rigid-ion Morse (force field) predicts that Mg5Zn2O7 in I4/mmm has a bulk modulus B0 of 174 GPa.